Simulation summary

InGd2SbO7 (space group No. 74), 155Gd Mössbauer spectrum
functional: DFT-r2SCAN
average Mössbauer isomer shift (IS) referenced to a source in a matrix of SmPd3: 0.58 mm/s

AgAl5Te8 (space group P-42m)
functional: r²SCAN+rVV10
single-crystal elastic constant C11: 54.5 GPa
single-crystal elastic constant C12: 34.6 GPa
single-crystal elastic constant C13: 23.7 GPa
single-crystal elastic constant C33: 45.6 GPa
single-crystal elastic constant C44: 19.8 GPa
single-crystal elastic constant C66: 32.5 GPa

SnBa4S5 (space group No. 79)
functional: r²SCAN+rVV10
slope of E_g versus pressure: -99.9 meV/GPa
calculated V(dE_g/dV): 4.32 eV
calculated dE_g^dir/d ln V: 2.97 eV
bulk modulus: 43.2 GPa

Ce2CaSe4 (space group No. 122)
functional: r²SCAN+rVV10
calculated energy band gap: 0.93 eV

Zn2CuK3F9 (space group No. 12)
functional: DFT-r2SCAN
formation energy relative to the convex hull: 13 meV atom⁻¹
atomisation energy per atom: 3.83 eV/atom
theoretical density: 4.04 g/cc

Mg2Sc3TiS8 (space group R-3m)
functional: DFT-r2SCAN
K_0: 77 GPa

Rh2CaBa3O9 (space group No. 15)
functional: DFT-r2SCAN
calculated energy gap for the semiconducting spin direction: 2.84 eV

C8H7NO3 (space group No. 7)
functional: r²SCAN+rVV10
heat of formation: -0.38 eV/atom

MgAgLaTe3 (space group No. 11)
functional: r²SCAN+rVV10
single-crystal elastic constant C44: 22.7 GPa
single-crystal elastic constant C55: 19.6 GPa
single-crystal elastic constant C66: 30.0 GPa
single-crystal elastic constant C15: -7.3 GPa
single-crystal elastic constant C25: -2.1 GPa
single-crystal elastic constant C35: -5.5 GPa

Sn2GeSe3 (space group No. 156)
functional: r²SCAN+rVV10
energy separation ΔE to the next valence band: 0.65 eV

TaCuSr2O6 (space group No. 12)
functional: r²SCAN shifted to the HSE06 gap
n (λ = 589 nm, E nearly ⊥ bc): 2.21
refractive index n_b at 589 nm: 3.60
refractive index n for 589 nm light polarised at 10° to the c axis: 3.73

HgCs2F4 (space group No. 139)
functional: DFT-HSE06
calculated energy band gap: 3.79 eV

AlCuNaF6 (space group No. 163)
functional: DFT-r2SCAN
cell volume per atom: 12.0 Å³/atom

CeAsO3 (space group No. 14)
functional: r²SCAN+U
average Bader volume per Ce atom: 17.6 Å^3
average Bader volume per As atom: 14.4 Å^3
average Bader volume per O atom: 13.3 Å^3

MgSiSe3 (space group No. 14)
functional: r²SCAN+rVV10
per-atom electron population of the occupied Si(3p) states: 2.3
per-atom electron population of the occupied Se(4p) states: 4.7
occupied Se 4p band center relative to the valence band maximum: -2.43 eV

SrPt2O6 (space group P-31m)
functional: DFT-r2SCAN
remark: metallic, and in good metals electrons carry most of the heat
K/μ: 2.59
longitudinal wave speed c_L: 4.52 km/s
transverse speed of sound: 2.28 km/s
Debye-averaged speed of sound: 2.56 km/s
Debye temperature: 315 K
theoretical minimum κ_L: 0.87 W/m·K

InAg4Ba5 (space group No. 123)
functional: DFT-r2SCAN
closest Ba–Ag contact distance: 3.53 angstrom
closest Ba–In contact distance: 3.65 angstrom

Sn3PdY3 (space group No. 12)
functional: DFT-r2SCAN
shear modulus: 40.6 GPa
elastic modulus (E): 104 GPa
lateral contraction ratio ν: 0.28
theoretical density: 6.84 g/cc
bulk modulus: 78.8 GPa
universal anisotropy index A^U: 0.30

Al2GaNi5 (space group No. 139)
functional: DFT-r2SCAN
electric field gradient V_zz at Ga: 1.22 ×10²¹ V/m²
gallium electric field gradient (EFG) asymmetry parameter: 0.00
size of the Ga NMR quadrupolar coupling C_Q: 5.04 MHz
Ga NQR frequency ν_NQR (highest line): 2.52 MHz
electric field gradient V_zz at Al: 0.06 ×10²¹ V/m²
aluminum electric field gradient (EFG) asymmetry parameter: 0.00

YNpCl6 (space group C2)
functional: r²SCAN+rVV10 shifted to the HSE06 gap
long-wavelength index of refraction: 1.72
electronic contribution to the dielectric constant: 2.96
589 nm refractive index: 1.75
Δn(λ → ∞): 0.065
birefringence at 589 nm: 0.076
ν_d: 35

PuO3 (space group No. 221)
functional: r²SCAN+U
cell volume per atom: 17.1 Å³/atom

AgMgRhF6 (space group P-31c)
functional: DFT-r2SCAN
shear modulus: 17.9 GPa
elastic modulus (E): 48.5 GPa
lateral contraction ratio ν: 0.36
theoretical density: 4.65 g/cc
bulk modulus: 52.4 GPa
universal anisotropy index A^U: 0.77

AgGaS2O8 (space group No. 12)
functional: DFT-r2SCAN
shear modulus: 27.9 GPa
elastic modulus (E): 71.6 GPa
lateral contraction ratio ν: 0.28
theoretical density: 4.15 g/cc
bulk modulus: 38.4 GPa
universal anisotropy index A^U: 3.1

Mg11Y3 (space group No. 71)
functional: DFT-r2SCAN
wavelength of the dip in reflectivity: 660 nm
dip reflectivity R_dip: 58 %

SnZr6Sb (space group No. 38)
functional: DFT-r2SCAN
mean net atomic charge of Zr from Bader analysis: 0.55 e
mean net atomic charge of Sn from Bader analysis: -1.62 e
mean net atomic charge of Sb from Bader analysis: -1.67 e

PdTaTi2 (space group No. 123)
functional: DFT-r2SCAN
shear modulus: 39.7 GPa
elastic modulus (E): 110 GPa
lateral contraction ratio ν: 0.39
theoretical density: 9.70 g/cc
bulk modulus: 162 GPa
universal anisotropy index A^U: 6.8

BaCaVO(PO4)2 (space group P21/c)
functional: r²SCAN+U
mean atomic spin moment of vanadium including its induced spin density: 1 Bohr magnetons

NbAgBaS4 (space group No. 11)
functional: r²SCAN+rVV10
occupied S 3p band center relative to the valence band maximum: -2.24 eV

Al4Zn3AgY2 (space group No. 115)
functional: DFT-r2SCAN
unscreened Drude ħω_p: 4.89 eV
minimum principal-axis bare plasma energy ħω_p,min: 4.76 eV
lowest-energy plasmon: 13.42 eV
solar-weighted absorptance of an optically thick sample: 41 %
luminous transmittance of a 10 nm thick film: 20 %
width of the hyperbolic frequency range: 0.00 eV

Mn3OF5 (space group No. 2)
functional: r²SCAN+U
mean net atomic charge of Mn from Bader analysis: 1.75 e
mean net atomic charge of O from Bader analysis: -1.18 e
mean net atomic charge of F from Bader analysis: -0.81 e

FrTi2Br7 (space group P21/m)
functional: r²SCAN+U+rVV10
formation energy relative to the convex hull: 0.0 meV atom⁻¹
theoretical density: 4.64 g/cc
formation energy per atom including spin-orbit coupling: -1.583 eV/atom

NiAgF4 (space group No. 65)
functional: r²SCAN+U
interband ε_2 at 3 eV: 1.4
interband ε_2 at 5 eV: 1.3